Task: estimate the PET-OMAD-S (machine-learned potential) result for AlCsSi (P6_3/mmc, No. 194).
Answer: bulk modulus 30 GPa

Task: estimate the r²SCAN result for cobalt phosphosulfide (Pmn2_1, No. 31).
Answer: volume 13.5 Å³/atom

Task: estimate the r²SCAN result for Ni2CuSi (I4/mmm) (remark: without LO-TO splitting).
Answer: highest zone-center phonon frequency 313 cm-1

Q: What does HSEsol give for Ge2NiF6 (P-3)?
A: The calculated band gap is 4.82 eV.

Q: What does mBEEF give for CdSeTeZn (R3m, No. 160)?
A: The volume is 29.0 Å³/atom.

Q: What does Hartree-Fock give for alpha-oxygen (O) (under 4.5 GPa)?
A: The net magnetic moment is 1.00 μB/atom.

Q: What does DFT-LDA give for Ca2AgGa (Fm-3m)?
A: The lowest optical phonon at the zone centre (negative if imaginary) is 77.96 cm⁻¹.

Q: What does AM05 give for Ag2C4KN4Na (P2/m, No. 10) (under 2 GPa)?
A: The volume is 18.0 Å³/atom.

Q: What does r2SCAN+D3(BJ) give for rocksaline MgMoN2 (under biaxial strain of +3% in the (10-10) plane)?
A: The lowest optical phonon at the zone centre (negative if imaginary) is 108.6 cm⁻¹, the mean electronic relative permittivity is 11.22 and the long-wavelength refractive index (mean over directions) is 3.350.

Q: What does GGA-PBEsol give for Al4InN5 (I-4, No. 82)?
A: The volume is 11.3 Å³/atom.

Q: What does GGA-PBEsol give for CsRb2WO3F3 (R3)?
A: The volume is 19.4 Å³/atom.

Task: estimate the GGA-PBEsol result for H6IrPbRb (F-43m, No. 216) (remark: doubtful).
Answer: hole mass (harmonic mean over directions) 1.149 m_e

Q: What does PET-OMat-S (machine-learned potential) give for CaMn2Sn2 (I4/mmm, No. 139)?
A: The formation energy is -0.10 eV/atom.

Q: What does r2SCAN+D3(BJ) give for TaW2 (Cmmm)?
A: The density of states within about 0.2 eV of the Fermi level is 0.412 states/eV per atom.

Q: What does GGA-PBEsol give for Al7Ba2Mg (P-4m2, No. 115)?
A: The bulk modulus is 52 GPa.

Task: estimate the PET-OMAD-S (machine-learned potential) result for LaMgNO (P4/mmm, No. 123) (remark: without LO-TO splitting).
Answer: highest zone-center phonon frequency 459 cm-1